AlGaSb2 (space group R3m, rhombohedral) by r2SCAN+rVV10 -> rms displacement along one axis at 0 K (Ga) 0.045 Å, rms displacement along one axis at 0 K (Al) 0.054 Å, rms displacement along one axis at 0 K (Sb) 0.039 Å
MgRb3H5 (space group I4/mcm, tetragonal), p-type carriers by HSE06 + spin-orbit coupling -> highest power factor over relaxation time (300 K) 4.2 ×10¹⁰ W/(m K² s), highest power factor over relaxation time (600 K) 10 ×10¹⁰ W/(m K² s), highest power factor over relaxation time (900 K) 14 ×10¹⁰ W/(m K² s)
Bi2MgSrBa (space group Cmc2_1, orthorhombic), p-type carriers by r2SCAN + spin-orbit coupling (remark: The undoped crystal's own electrons and holes change the coefficient by 10 μV/K or more up to 10¹⁹ per cm³ at 600 K and up to 10¹⁹ at 900 K, and the second set's often at heavier doping and lower temperature too. Those values, of which some even have their sign reversed, hang on the gap, and on giving electrons and holes the same relaxation time. r2SCAN usually makes a gap too narrow. HSE06 gives these bands a gap of 0.32 eV) -> Seebeck coefficient at 300 K (doping 1e+18 per cm³) 322 μV/K, Seebeck coefficient at 300 K (doping 1e+19 per cm³) 151 μV/K, Seebeck coefficient at 300 K (doping 1e+20 per cm³) 67 μV/K
tavorite lithium cobalt fluorosulfate by r2SCAN+U -> volume 11.1 Å³ per atom
cadmium selenate (space group Pmn2_1, orthorhombic), at 300 K by r2SCAN meta-GGA -> frequency below which heat is carried (50%) 44 cm-1, frequency below which heat is carried (90%) 111 cm-1
CaZn2P2 (space group P-3m1) by HSE06 + spin-orbit coupling -> undoped Seebeck coefficient with scattering by density of states (900 K) 166 μV/K
argyrodite Li6O5PBr by r2SCAN meta-GGA -> highest polar longitudinal frequency 1084 cm-1
Lu2O2(O2) (space group C2/m), at 300 K by r2SCAN meta-GGA -> median free path (heat carriers) 69 nm, median speed (heat carriers) 2.7 km/s, median lifetime (heat carriers) 23 ps